Simulation summary

Tl2O in R-3m, two-dimensional (2D) nanosheet, 4 ML / rev-vdW-DF2 / CBM depth below vacuum 4.05 eV
BaCl2, slab cut parallel to the (10-10) plane, ≈14 Å thick, Cl → Br substitution at the outermost Cl sites / HSE06@PBE / CBM depth below vacuum 2.08 eV